Simulation summary

orthorhombic intermetallic AgCu3Ni2Sn2 [Pmm2], +1.5% uniaxial strain parallel to [100]
functional: PET-OMat-S (machine-learned potential)
strain energy: 0.609 meV atom⁻¹
σ (uniaxial, tension positive): 0.704 GPa

tetragonal lithium palladium hydride (Li2PdH4) [I4/mmm], -3% isotropic strain within the (001) plane
functional: DFT-PBE
strain energy: 5.614 meV atom⁻¹
direction-averaged in-plane stress σ_ip (positive for tension): -3.050 GPa

triclinic barium lanthanum ruthenium oxide (Ba2LaRuO6) [P-1], +1% uniaxial strain parallel to [100]
functional: SevenNet-0 (machine-learned potential)
remark: doubtful
strain energy: 0.002 meV atom⁻¹
σ (uniaxial, tension positive): 0.035 GPa

dolomite-type SrB2SnO6 [R-3], +3% biaxial strain in the (0001) plane
functional: DFT-PBE
strain energy: 14.86 meV atom⁻¹
direction-averaged in-plane stress σ_ip (positive for tension): 6.593 GPa

ZrNbN2 [P4/mmm], +1.5% uniaxial strain along [100]
functional: PET-MAD-S 1.6 (machine-learned potential)
strain energy: 1.813 meV atom⁻¹
σ (uniaxial, tension positive): 3.265 GPa

rhombohedral titanium molybdenum carbide (Ti2Mo2C3) [R3m], +2% isotropic strain within the (0001) plane
functional: PET-OMat-S (machine-learned potential)
strain energy: 12.42 meV atom⁻¹
direction-averaged in-plane stress σ_ip (positive for tension): 8.302 GPa

Cr2FeCoO6 [R3], +1% biaxial strain in the (11-20) plane, other dimensions held
functional: SevenNet-0 (machine-learned potential)
strain energy: 2.047 meV atom⁻¹
direction-averaged in-plane stress σ_ip (positive for tension): 3.076 GPa

rhombohedral RuCo3GeSi3 [R3], +0.8% uniaxial strain parallel to [11-20]
functional: PET-OMat-S (machine-learned potential)
strain energy: 0.554 meV atom⁻¹
σ (uniaxial, tension positive): 1.855 GPa